First-principles data

HSE06 gives Zr₃TiO₈ in I4̄2m, no. 121 a calculated least direct gap of 5.20 eV.
HSE06 gives InSiSe₃ in P3̄1m, no. 162 a calculated least direct gap of 2.11 eV.
HSE06 predicts that CdGa6As4Se4 in P-42m has a calculated least direct gap of 1.54 eV.
r2SCAN predicts that HBO₂ (metaboric acid) in P1, no. 1 has a calculated least direct gap of 7.75 eV.